Calculated properties

With r2SCAN+U, we obtain for Na4Al3Cr(P2O7)4 in P1, #1 an electron occupation of the 3p subshell per aluminum atom of 0.8, a centre of gravity of the occupied Al 3p states with respect to the top of the valence band of -6.09 eV, an electron occupation of the 3d subshell per chromium atom of 4.0, a centre of gravity of the occupied Cr 3d states with respect to the top of the valence band of -2.07 eV, an electron occupation of the 3p subshell per phosphorus atom of 1.1 and a centre of gravity of the occupied P 3p states with respect to the top of the valence band of -6.02 eV.

Calculations on C5H12ClGaO in P21/c, #14 with r2SCAN+rVV10 shifted to the HSE06 gap yield a static index of refraction (electronic only) of 1.56, a high-frequency dielectric constant ε∞ of 2.44, an index of refraction n for 589 nm light of 1.58, a long-wavelength birefringence of 0.023, an optical anisotropy Δn (589 nm) of 0.026 and an Abbe number (νd) of 56.

With r2SCAN+rVV10, we obtain for AsOF in Pna21, #33 a calculated smallest valence-to-conduction band separation at the same k-point of 4.69 eV.

With r2SCAN, we obtain for Mg4CoZn intermetallic in I4/mcm, #140 a resistivity–mean free path product along the worst axis of 31.5 ×10⁻¹⁶ Ω m².